DFT results

formula & symmetry & case & theory & remark & result \\
\hline
orthorhombic germanous chloride & P2$_{1}$2$_{1}$2$_{1}$, No. 19 & - & HISS & - & computed energy gap 3.71 eV \\
tetragonal FeIr$_{2}$Rh & I$\bar{4}$m2, No. 119 & - & PBEsol & - & elastic constant C$_{12}$ 209.5 GPa; elastic constant C$_{13}$ 198.9 GPa; elastic constant C$_{33}$ 489.9 GPa; elastic constant C$_{44}$ 221.2 GPa; largest atomic spin magnetic moment 2.518 μ_B; polycrystalline Poisson's ratio ν (Hill average) 0.249 \\
monoclinic InGaAlN$_{3}$ & Cm, No. 8 & - & r²SCAN & - & Hill shear modulus 94.73 GPa; E$_{VRH}$ 241.7 GPa; polycrystalline Poisson's ratio ν (Hill average) 0.276; H$_{V}$ (empirical estimate) 14.30 GPa; polycrystalline longitudinal elastic wave velocity v$_{l}$ 7.322 km/s \\
orthorhombic ZrNbMo & Imma, No. 74 & - & r²SCAN & - & λ 0.421; mean free path l$_{e}$ of conduction electrons at room temperature 4.995 nm \\
Mg2Zn4Se4STe & P1 & - & HSE06 & - & computed energy gap 2.78 eV \\
rhombohedral Ga3AlNbZr & R3m & - & PBEsol & - & polycrystalline longitudinal elastic wave velocity v$_{l}$ 5.808 km/s; speed of sound (shear waves, polycrystal) 3.352 km/s; Debye temperature from elastic wave velocities 440.2 K \\
monoclinic Ag$_{2}$CaCl$_{4}$ & C2/m, No. 12 & - & PBEsol & - & E$_{f}$ -1.29 eV atom⁻¹ \\
cubic NaLiTe & F$\bar{4}$3m, No. 216 & - & HSE06 & doubtful: it includes the strain energy of another functional's geometry & ΔE$_{mix}$ vs. Fm$\bar{3}$m Li$_{2}$Te and Fm$\bar{3}$m Na$_{2}$Te 50.22 meV atom⁻¹ \\
MgRuCoSi & F-43m & on the lattice of MgRuRhSi & PBEsol & - & computed energy gap 0.00 eV \\
monoclinic ZnTeO$_{4}$ & P2/c, No. 13 & - & EV93 & - & effective mass of electrons 0.27 m_0 \\
trigonal TaTi$_{2}$N$_{3}$ & P31m, No. 157 & - & HSE06 & - & cell volume per atom 12.3 Å³ per atom \\
tetragonal CuHg$_{2}$BS$_{4}$ & I$\bar{4}$, No. 82 & - & PBEsol & - & B$_{0}$ 84 GPa \\